When the elementary step HCl(ads) + O(ads) → OH(ads) + Cl(ads) on Co(0001) is calculated with r²SCAN+rVV10//rev-vdW-DF2 (remark: the same calculation in rev-vdW-DF2 missed its lab check; the path may rise further; only an estimate, as no saddle converged), the E_act vs. separately adsorbed reactants is 0.06 eV.

We ran optB88-vdW//rev-vdW-DF2 on the reaction Ir(EtCp)* + H* → Ir* + EtCpH* on Al/Ir-terminated IrAl(110) (EtCpH: 1-ethylcyclopentadiene) (remark: the same calculation in rev-vdW-DF2 missed its lab check; a much lower path may exist; DFT didn't follow the whole path) and found that its E_act vs. separately adsorbed reactants is 2.12 eV.

We ran optB88-vdW//rev-vdW-DF2 on CH₃C(CH₃)N* + O* → CH₃C(CH₂)N* + OH* on Mo(111) (remark: the same calculation in rev-vdW-DF2 missed its lab check) and found that its E_act vs. separately adsorbed reactants is 0.78 eV.

When the reaction Ir(MeCp)(cod)* + O* → Ir(cyclo[CCH2CH2CHCHCH2CH2CH])(MeCp)* + OH* on Ir(211) (cod: 1,5-cyclooctadiene) is calculated with RPBE//rev-vdW-DF2, the E_act vs. separately adsorbed reactants is 2.26 eV.

When the reaction TaF2* + H* → TaF* + HF* on Si-terminated TaSi2(10-12) is calculated with optB88-vdW//rev-vdW-DF2 (remark: the same calculation in rev-vdW-DF2 missed its lab check; the saddle is only one stage's, and another may be higher; DFT didn't follow the whole path), the E_act vs. separately adsorbed reactants is 1.57 eV.

We ran r²SCAN+rVV10//rev-vdW-DF2 on the reaction Rh(CH2CHCHCH2)(Cp)* + O* → Rh(Cp)* + CH2CHCHCH2O* on Rh(211) (remark: the same calculation in rev-vdW-DF2 missed its lab check; the path may rise further; a much lower path may exist; only an estimate, as no saddle converged; the slab's lower magnetic state isn't used) and found that its E_act vs. separately adsorbed reactants is 1.83 eV.

We ran optB88-vdW//rev-vdW-DF2 on C₂H₂* + O* → CHC* + OH* on W(110) (remark: the same calculation in rev-vdW-DF2 missed its lab check) and found that its E_act vs. separately adsorbed reactants is 1.97 eV.

We ran rev-vdW-DF2 on the Ru(101̄5) surface reaction C₆H₆* + O* → c-CCHCHCHCHCH* + OH* (remark: this method missed its lab check) and found that its E_act vs. separately adsorbed reactants is 1.42 eV.